MnN3Sr3 [P6_3/m, no. 176], under biaxial strain of -1% in the (0001) plane; DFT-HSE06; highest spin magnetic moment among all atomic sites 1.859 μ_B
Al3FeZr2 [R-3m, no. 166], UUDD spin arrangement; DFT-PBEsol; mean distance to the closest neighbouring atom 2.701 Å
GaO5SrTa [C2/c, no. 15], -1.5% uniaxial strain parallel to [010]; DFT-r2SCAN; electron band mass 0.76 m0
Co2Nb3NiSi3 [P3m1, no. 156], -1% uniaxial strain parallel to [0001]; DFT-r2SCAN; reflectance at 589 nm 49.84 %; index of refraction n for 589 nm light 4.813; k (589 nm) 2.143; index of refraction n for 193 nm light 1.519; k (193 nm) 2.587
AlMn3V2 [Cmmm, no. 65]; MS-B86bl (remark: doubtful); density of electronic states g(E) within roughly 0.2 eV on either side of the Fermi level 0.399 states/eV per atom; spin polarisation in the vicinity of the Fermi level 66.60 %; highest spin magnetic moment among all atomic sites 2.927 μ_B
Na2MnTeO6 [R3], spins alternating (0001) planes; DFT-r2SCAN; net magnetic moment μ 0.00 μB/atom
CdPb4Se3Te2 [R-3m, no. 166]; GFN1-xTB (tight binding) (remark: without LO-TO splitting); maximum zone-center phonon frequency (no LO-TO splitting) 182 cm⁻¹
SbAlF6 [R-3]; DFT-r2SCAN (remark: doubtful); harmonic average of the effective mass of holes over crystal directions 3.764 m0
As4STe2 [R-3m, no. 166]; r2SCAN+D3(BJ); heat of formation -0.01 eV atom⁻¹
BiCl6MgRb [P312, no. 149]; MACE-MPA-0 (machine-learned potential); C44 4.63 GPa; Poisson's ratio (Voigt–Reuss–Hill average) 0.312; polycrystalline longitudinal sound velocity 2.646 km s⁻¹; transverse acoustic velocity vT in polycrystalline form 1.383 km s⁻¹; Debye temperature from elastic constants 142.0 K
Ga2Mn3Si [Cmmm, no. 65]; DFT-r2SCAN; mean atomic volume 12.9 Å³/atom
Cu7S5SeTe [R3m, no. 160]; PET-OMat-S (machine-learned potential); B0 76 GPa
Ta2VCo3 [P63/mmc]; DFT-r2SCAN; density of electronic states g(E) within roughly 0.4 eV on either side of the Fermi level 1.085 states/eV per atom
Bi2SSeTe [C2/m, no. 12]; HSE06+D3(BJ); calculated minimum vertical band gap 0.647 eV
C5RuSe5 [C2/c, no. 15]; rVV10 (remark: without LO-TO splitting); maximum zone-center phonon frequency (no LO-TO splitting) 1166 cm⁻¹
W2PdPtNi2 [P4mm]; DFT-r2SCAN; heat of formation 0.01 eV atom⁻¹
Sr2Ni3 [P-3m1]; DFT-PBEsol; softest optical mode frequency at q = 0 (negative if unstable) 49.78 cm⁻¹
MnPd6Rh [Fmmm, no. 69]; DFT-PBEsol (remark: doubtful); density of electronic states g(E) within roughly 0.2 eV on either side of the Fermi level 1.487 states/eV per atom
C12H8Br2CuN4 [P-1, no. 2]; r2SCAN+D3(BJ); heat of formation -0.03 eV atom⁻¹
ordered Al0.25Ga0.75SnS [Pm, no. 6], pressurized to 4.5 GPa; r2SCAN+rVV10 (remark: doubtful: the cells may differ in a second way, such as a distortion that only some of them made, so their differences needn't come from the stated change); mean atomic volume 21.9 Å³/atom
Co2Ni4Pd3 [C2/m, no. 12]; optPBE-vdW; net magnetic moment μ 0.80 μB/atom
Au8Cu2Mn [C2/m, no. 12], biaxially strained by +1.5% in the (100) plane, cell otherwise fixed; DFT-HSE06; net magnetic moment μ 0.41 μB/atom
AgCaPdSi2 [I-4m2, no. 119]; rMS-RPBEl; density of electronic states g(E) within roughly 0.2 eV on either side of the Fermi level 0.423 states/eV per atom
AuGe4P2 [C2/m, no. 12]; DFT-r2SCAN; mean atomic volume 19.9 Å³/atom